r²SCAN gives Hf3Ba2O8 in C2/m a principal EFG component V_zz at the Ba site of -14.1 ×10²¹ V/m², a quadrupole asymmetry parameter for barium of 0.33, a size of the Ba NMR quadrupolar coupling C_Q of 80.6 MHz and a maximum barium nuclear quadrupole resonance (NQR) frequency of 41.0 MHz.

r²SCAN+rVV10 predicts that In2Zn2HgCl6 in P-1 has a principal EFG component V_zz at the Zn site of 5.21 ×10²¹ V/m², a quadrupole asymmetry parameter for zinc of 0.31, a size of the Zn NMR quadrupolar coupling C_Q of 15.4 MHz, a maximum zinc nuclear quadrupole resonance (NQR) frequency of 4.53 MHz, a principal EFG component V_zz at the In site of 4.88 ×10²¹ V/m² and a quadrupole asymmetry parameter for indium of 0.85.

r²SCAN predicts that Ga3Na8RbP6 in Pnma has a principal EFG component V_zz at the Rb site of 3.85 ×10²¹ V/m², a quadrupole asymmetry parameter for rubidium of 0.15, a size of the Rb NMR quadrupolar coupling C_Q of 12.4 MHz and a maximum rubidium nuclear quadrupole resonance (NQR) frequency of 6.24 MHz.

r²SCAN gives Co5Si in Cmmm a principal EFG component V_zz at the Si site of 1.51 ×10²¹ V/m² and a quadrupole asymmetry parameter for silicon of 0.21.

r²SCAN+rVV10 gives C13H9N2O3ReS in P-1 a principal EFG component V_zz at the Re site of 4.28 ×10²¹ V/m², a quadrupole asymmetry parameter for rhenium of 0.91, a size of the Re NMR quadrupolar coupling C_Q of 201 MHz, a maximum rhenium nuclear quadrupole resonance (NQR) frequency of 53.8 MHz, a principal EFG component V_zz at the S site of 17.1 ×10²¹ V/m² and a quadrupole asymmetry parameter for sulfur of 0.79.

r²SCAN+rVV10 gives Sc2CeK2Se6 in C2/m a principal EFG component V_zz at the K site of -1.64 ×10²¹ V/m², a quadrupole asymmetry parameter for potassium of 0.07, a size of the K NMR quadrupolar coupling C_Q of 2.40 MHz, a maximum potassium nuclear quadrupole resonance (NQR) frequency of 1.20 MHz, a principal EFG component V_zz at the Ce site of 5.26 ×10²¹ V/m² and a quadrupole asymmetry parameter for cerium of 0.02.

r²SCAN+rVV10 predicts that InAuSb in P3m1 has a principal EFG component V_zz at the In site of 1.16 ×10²¹ V/m², a quadrupole asymmetry parameter for indium of 0.00, a size of the In NMR quadrupolar coupling C_Q of 21.7 MHz and a maximum indium nuclear quadrupole resonance (NQR) frequency of 3.62 MHz.

r²SCAN gives CaSc3B4O12 in R32 a principal EFG component V_zz at the Ca site of -1.13 ×10²¹ V/m², a quadrupole asymmetry parameter for calcium of 0.00, a size of the Ca NMR quadrupolar coupling C_Q of 1.12 MHz, a maximum calcium nuclear quadrupole resonance (NQR) frequency of 0.239 MHz, a principal EFG component V_zz at the Sc site of -1.94 ×10²¹ V/m² and a quadrupole asymmetry parameter for scandium of 0.52.

r²SCAN gives La3Fe13B2 in P6/mmm a principal EFG component V_zz at the B site of -0.43 ×10²¹ V/m², a quadrupole asymmetry parameter for boron of 0.00, a size of the B NMR quadrupolar coupling C_Q of 0.425 MHz and a maximum boron nuclear quadrupole resonance (NQR) frequency of 0.212 MHz.

r²SCAN gives AuPt2Ca2 in C2/c a principal EFG component V_zz at the Ca site of 1.90 ×10²¹ V/m², a quadrupole asymmetry parameter for calcium of 0.60, a size of the Ca NMR quadrupolar coupling C_Q of 1.88 MHz and a maximum calcium nuclear quadrupole resonance (NQR) frequency of 0.387 MHz.

r²SCAN+rVV10 gives SnGeTe2 in Pnma a principal EFG component V_zz at the Sn site of -8.87 ×10²¹ V/m², a quadrupole asymmetry parameter for tin of 0.82, a principal EFG component V_zz at the Ge site of -3.15 ×10²¹ V/m², a quadrupole asymmetry parameter for germanium of 0.31, a size of the Ge NMR quadrupolar coupling C_Q of 14.9 MHz and a maximum germanium nuclear quadrupole resonance (NQR) frequency of 2.47 MHz.

r²SCAN gives OsSr2NaO6 in P2_1/c a principal EFG component V_zz at the Na site of 0.58 ×10²¹ V/m², a quadrupole asymmetry parameter for sodium of 0.45, a size of the Na NMR quadrupolar coupling C_Q of 1.46 MHz, a maximum sodium nuclear quadrupole resonance (NQR) frequency of 0.755 MHz, a principal EFG component V_zz at the Sr site of -3.81 ×10²¹ V/m² and a quadrupole asymmetry parameter for strontium of 0.43.

r²SCAN+rVV10 predicts that Au2Rb6OF in R-3m has a principal EFG component V_zz at the F site of -0.75 ×10²¹ V/m² and a quadrupole asymmetry parameter for fluorine of 0.00.

r²SCAN gives Al6PdSr in P4/mmm a principal EFG component V_zz at the Sr site of 3.46 ×10²¹ V/m², a quadrupole asymmetry parameter for strontium of 0.00, a size of the Sr NMR quadrupolar coupling C_Q of 25.5 MHz, a maximum strontium nuclear quadrupole resonance (NQR) frequency of 4.25 MHz, a principal EFG component V_zz at the Pd site of 2.54 ×10²¹ V/m² and a quadrupole asymmetry parameter for palladium of 0.00.

r²SCAN gives Sr2CePaO6 in P21/c a principal EFG component V_zz at the Sr site of -6.19 ×10²¹ V/m², a quadrupole asymmetry parameter for strontium of 0.55, a size of the Sr NMR quadrupolar coupling C_Q of 45.7 MHz and a maximum strontium nuclear quadrupole resonance (NQR) frequency of 7.42 MHz.

r²SCAN+rVV10 gives GdCCl in C2/m a principal EFG component V_zz at the Gd site of -12.2 ×10²¹ V/m², a quadrupole asymmetry parameter for gadolinium of 0.27, a size of the Gd NMR quadrupolar coupling C_Q of 375 MHz, a maximum gadolinium nuclear quadrupole resonance (NQR) frequency of 190 MHz, a principal EFG component V_zz at the C site of -4.68 ×10²¹ V/m² and a quadrupole asymmetry parameter for carbon of 0.06.